{"compound": "dried amorphous SiO2, with strained, exposed Si and 1.4 free OH per nm²", "system": "C atom (bonded to H and 2 C, and to Si of the surface) of intact adsorbed MgCp2, coverage 0.69 per nm²", "method": "r2SCAN ΔSCF on r2SCAN+rVV10 geometries", "remark": "its lab check passed, but had no case like this; one small patch, and a learned potential made the glass; the surface is metastable, as it has a lower form; partly dissociated, with a bond stretched by over 18%; at best metastable, as a reacted form is lower", "core-level C 1s binding energy (from the vacuum level of the adsorbate-free surface, calibrated to one measured line) [eV]": 290.70}